DFT results

ωB97M-V//r2SCAN+rVV10 predicts that the ligand transfer F* + BF2Cl → Cl* + BF3, which hands Cl to a top Si atom (originally bonded to 3 O and 1 F) on α-cristobalite SiO2(101) with 4.9 × 10¹⁴ F atoms per cm² (1.63 nm^2 surface supercell) (remark: not checked against measurements) has an adsorption energy of the unreacted molecule (negative = exothermic) of -0.30 eV, an overall reaction energy, separated reactants to separated products of -0.14 eV, a reaction energy from the separated reactants to the adsorbed products, before desorption of -0.41 eV and a desorption energy (E_des) of the gas-phase product of 0.27 eV.